Simulation summary

Task: estimate the PBE0-D3(BJ)//ωB97X-D3(BJ) result for the gas-phase dissociative ionization e⁻ + SiMe(OH)3 → Si(OH)3⁺ + CH3 + 2 e⁻ (remark: not checked against measurements).
Answer: thermodynamic energy threshold E_thr at 0 K 10.80 eV

Q: What does HSE06 on r2SCAN geometries give for an H atom (neighbours Zn at 1.66 Å (which has 3 O), In at 1.96 Å (4 O); nearest O at 2.45 and 2.47 Å) at interstitial H (charge -1; as H on metal; nearest metals Zn at 1.7 Å, In at 2.0 Å, Zn at 2.7 Å, In at 2.8 Å and In at 3.2 Å) in amorphous indium zinc oxide with an atomic In:Zn ratio of 2:1 (remark: such values missed their lab check, which had only other elements; a learned potential made the glass; usually not the lowest form at this charge)?
A: The C_Q(²H) is 0.055 MHz and the EFG asymmetry parameter η is 0.45.

Task: estimate the r2SCAN-D4//ωB97X-D3(BJ) result for the gas-phase dissociative ionization e⁻ + SnMe3(SMe) → SnMe3⁺ + SMe + 2 e⁻ (remark: not checked against measurements).
Answer: thermodynamic energy threshold E_thr at 0 K 9.33 eV

Task: estimate the PBEsol on r2SCAN+rVV10 geometries result for a slab model of the orthorhombic Pca21 ZrO2 (001) surface (free-standing, 2 cation layers) (polar direction c, 27 Å² surface cell with 1 H⁺ attached to the negative face and 1 OH⁻ to the positive face) (remark: not checked against measurements; it may have no barrier to the lower form; sensitive to the arrangement of H; only metastable).
Answer: vacuum level step across the film (positive-polarization side minus negative-polarization side) 0.32 eV

Q: What does r2SCAN+rVV10 give for an inhibitor layer of pyridine (bound by pyridine + H* → C5H6N*) on amorphous WO3 with 4.1 OH per nm² (a model of tungsten's native oxide) (1.46 nm² cell) (remark: this method missed its lab check on layers' densities and losses; one patch of a glass that a learned potential made; this layer may not form)?
A: The stepwise reaction energy per added molecule for a coverage increase from 0 to 0.7 molecules/nm² is -1.38 eV.

Q: What does HSE06 give for interstitial H near the interface of SiO2 on Si(110) (7.5 Å into the Si from interface 2, bonded to 2 Si at charge +1, bonded to 1 Si at charge -1) (remark: one site in one model; shallow levels aren't counted)?
A: The most stable defect charge state with the Fermi energy at the top of the silicon valence band is 1 e and the stable defect charge at the n-type limit of the Si gap (E_F = E_CBM) is -1 e.

Q: What does ωB97M-V//ωB97X-D3(BJ) give for dissociative electron attachment to gas-phase AlCl(PH3) yielding Al(PH3)⁻ + Cl (remark: not checked against measurements)?
A: The thermodynamic energy threshold E_thr at 0 K is 4.83 eV.

Task: estimate the LDA result for wurtzite AlN with La on 16.7% of the cation sites, with the dopants filling whole columns along c (stress-free, Al40La8N48 cell).
Answer: static dielectric constant perpendicular to c at fixed strain 12.04 and static dielectric constant parallel to c at constant strain, ε_∥^S 12.54

Q: What does CCSD(T)//ωB97X-D3(BJ) give for the gas-phase ion-pair formation e⁻ + GaO(OH) → Ga(OH)⁺ + O⁻ + e⁻ (remark: not checked against measurements)?
A: The thermodynamic energy threshold E_thr at 0 K is 11.56 eV.

Task: estimate the DD-RSH-CAM result for Ta on Cd's site in zinc-blende CdS in F-43m.
Answer: Ta–S nearest-neighbour bond length for charge +3 2.29 Å, Ta off-site displacement, q = +3 0.03 Å, Ta–S nearest-neighbour bond length for charge +2 2.35 Å and Ta off-site displacement, q = +2 0.02 Å

Task: estimate the PBEsol + Landauer transport result for O interstitial at the asymmetric 64° (8 -9 1 12)/(3 2 -5 -18) grain boundary in hcp Ru (159 sites prescreened with a machine-learned potential, this one at rank 3 from the most stable, 0.8 solute atoms per square nanometre) (remark: the same calculation in r2SCAN missed its lab check on pure metals' clean boundaries).
Answer: solute-induced increase in specific grain boundary resistance 0.010 fΩ m², specific resistance (resistance × area) 0.701 fΩ m², average reflection probability R for electrons incident from the (8 -9 1 12) grain 53.7 %, average reflection probability R for electrons incident from the (3 2 -5 -18) grain 55.6 % and Landauer conductance per unit area 0.7790 ×10¹⁵ S/m²

Task: estimate the HSE06 result for the Cu_{Zn}-F_{O} associate in zinc oxide (charge +1, spin 1/2, about Cs symmetry, nucleus: O with 4 Zn at 1.97 to 1.98 Å, 5.05 Å from the atom with the most spin).
Answer: ¹⁷O A-tensor eigenvalue of smallest magnitude -0.71 MHz, ¹⁷O principal hyperfine coupling constant (middle by magnitude) -0.72 MHz, oxygen-17 hyperfine interaction tensor eigenvalue farthest from zero -2.64 MHz and core contribution to the ¹⁷O Fermi contact term 0.46 MHz

Q: What does transition-state theory on optB88-vdW//r2SCAN+rVV10 give for MoF6 adsorbed on a full inhibitor layer of pyridine (bound by pyridine → C5H4N* + ½ H2; 4.7 per nm²), less one molecule per cell, on bare W(110) (1.48 nm² cell, gas at 10 Pa) (remark: not checked against measurements; it binds more strongly between the inhibitors; the adsorbed precursor is ionized, so this holds only at about one per cell; with estimated vibrations)?
A: The lg θ_eq for molecular adsorption at 400 °C, with no reactions considered is 0.0.

Task: estimate the r2SCAN+rVV10//rev-vdW-DF2 result for a cyclo[CH(SiH2)CHCHCHCH] adsorbate on Ni-terminated Ni2Si(100) in the δ phase (setting with b < a < c) (remark: the same calculation in rev-vdW-DF2 missed its lab check).
Answer: formation energy relative to SiH4(g), CH4(g) and H2(g) 3.42 eV

Task: estimate the optB86b-vdW result for monolayer α-In2Se3 (tetrahedral side up) atop monolayer α-In2Se3 (tetrahedral side down) in the AbBcA BaCcB arrangement (0.5 GPa out-of-plane compression, bottom-to-top site notation, anions capitalized) (remark: not checked against measurements; a layer's own planes slip at some shifts, so it may keep its form only by symmetry; sensitive to the choice of valence shells).
Answer: interlayer distance between facing atomic planes 2.835 Å

Task: estimate the PBEsol ΔSCF on r2SCAN geometries result for the C_{i}-H_{i} associate in cubic diamond (carbon) (charge -1, atom: C with 3 C at 1.31 to 1.41 Å, bonded to the defect's own C) (remark: such values missed their lab check).
Answer: C 1s core-electron binding energy shift (ΔCEBE) relative to the pristine lattice -5.91 eV